rhombohedral KRhTe2 (R3m) by r2SCAN => volume 28.3 Å³/atom